DFT results

compound & space group & functional & result \\
\hline
NbOI3 & C2 & r2SCAN+rVV10 & formation energy -1.2 eV/atom \\
Mn2In2O7 & Fd-3m & r²SCAN & electron effective mass 0.42 m_e \\